First-principles data

Ga at the Si position (GaSi) in hexagonal AlBaSi (P-6m2, No. 187) (with 25% gallium) was studied in rSCAN, where its density of states within about 0.4 eV of the Fermi energy equals 0.473 states/eV per atom.